* single Ru adatom on the Cu(111) surface alloy with 25 at.% Ge in the outermost layer: transition-state theory on PBEsol with r²SCAN+rVV10's prefactor (remark: not checked against measurements; functionals disagree on its spin; the added element's arrangement is assumed) rate per path of hopping in the easiest direction (25 °C) 1.8e+06 s⁻¹, rate per path of hopping in the easiest direction (100 °C) 3.2e+07 s⁻¹, rate per path of hopping in the easiest direction (250 °C) 8.3e+08 s⁻¹, rate per path of hopping in the easiest direction (400 °C) 5.1e+09 s⁻¹
* isolated Cl adatom on Ru(0001): transition-state theory on RPBE with r²SCAN+rVV10's prefactor (remark: the same calculation in r2SCAN+rVV10 missed its lab check on barriers) rate per path of hopping in the easiest direction (25 °C) 5.5e+09 s⁻¹, rate per path of hopping in the easiest direction (100 °C) 2e+10 s⁻¹, rate per path of hopping in the easiest direction (250 °C) 9e+10 s⁻¹